Computed values

PET-MAD-S 1.6 (machine-learned potential) run on Mg2Ir5B2As (P4/mbm), F substituting for B, 1 in 12 finished: substitution energy = 0.93 eV
r²SCAN run on LaCoGa₆ (P4/mmm), aluminum-for-gallium substitution (Al_Ga) (next to 2 Co and 3 Ga), 1 out of 24 finished: substitution energy = -0.19 eV
LDA run on ordered LaIn₀.₅Ga₀.₅ (P4/mmm), tin-for-gallium substitution (Sn_Ga), 1 out of 8 (remark: doubtful: it includes the strain energy of another functional's geometry) finished: substitution energy = -0.34 eV
rVV10 run on CaCu₄In (F4̄3m), zirconium-for-calcium substitution (Zr_Ca), 1 out of 4 (remark: doubtful: it includes the strain energy of another functional's geometry) finished: substitution energy = 0.14 eV
HSE06 run on palmierite-type Ba₃V₂O₈, sodium-for-barium substitution (Na_Ba) (6-fold site), 1 out of 6 (remark: doubtful: it includes the strain energy of another functional's geometry) finished: substitution energy = 6.56 eV
PET-OMat-S (machine-learned potential) run on Ge₅Si₄C (Imm2), aluminum-for-silicon substitution (Al_Si) (site 1 of 4), 1 out of 20 finished: substitution energy = -0.26 eV
PBEsol run on wollastonite-type CaGeO₃, iron-for-germanium substitution (Fe_Ge) (site 3 of 3), 1 out of 6 finished: substitution energy = 2.35 eV
LDA run on La₈Rh₅Ag (I4̄), iridium-for-rhodium substitution (Ir_Rh) (site 2 of 2), 1 out of 10 (remark: doubtful: it includes the strain energy of another functional's geometry) finished: substitution energy = -0.11 eV